Simulation summary

| Compound | System | Method | Remark | Result |
|---|---|---|---|---|
| gaseous ZrCp2Me2 | name: bis(cyclopentadienyl)dimethylzirconium | r2SCAN-D4//ωB97X-D3(BJ) | not checked against measurements | vertical ionization energy 8.10 eV; adiabatic ionisation energy 7.52 eV; adiabatic EA 0.26 eV; VDE of the anion 0.45 eV |
| gaseous Ti(OiPr)2 | name: diisopropoxotitanium | r2SCAN-D4//ωB97X-D3(BJ) | not checked against measurements | vertical ionization energy 6.38 eV; adiabatic ionisation energy 6.06 eV; vertical electron affinity 0.30 eV; adiabatic EA 0.35 eV; VDE of the anion 0.37 eV |
| gaseous CH2NHMe | name: methylaminomethyl radical | PBE0-D3(BJ)//ωB97X-D3(BJ) | not checked against measurements | vertical ionization energy 6.71 eV |
| gaseous IrCl | name: iridium monochloride | CCSD(T)//ωB97X-D3(BJ) | not checked against measurements; not a one-electron transition, so may not be a spectrum's first strong band | vertical ionization energy 9.08 eV |